* MgZr2Zn2 (space group P4/mbm): r2SCAN absorption cross section per unit volume of a small sphere in water from 400 to 700 nm 19 μm²/μm³, absorption cross section per unit volume of a small sphere in water from 700 to 1350 nm 4.4 μm²/μm³
* La2Rh3Ir (space group R-3m, #166): r2SCAN absorption cross section per unit volume of a small sphere in water from 400 to 700 nm 13 μm²/μm³, absorption cross section per unit volume of a small sphere in water from 700 to 1350 nm 2.9 μm²/μm³